First-principles data

When a complex of a substitutional B impurity at the Ga site and a substitutional Cd impurity at the Ga site (B_Ga–Cd_Ga) in hexagonal GaN (charge 0, spin 1/2, about C1 symmetry, nucleus: Cd with 4 N at 2.14 to 2.35 Å, part of the defect, 2.35 Å from the atom with the most spin) is calculated with HSE06 (remark: the isotropic part lacks core polarization), the ¹¹¹Cd principal hyperfine coupling of smallest magnitude is 281 MHz, the middle-magnitude eigenvalue of the ¹¹¹Cd hyperfine tensor A is 398 MHz and the largest-magnitude principal value of the ¹¹¹Cd hyperfine tensor is 405 MHz.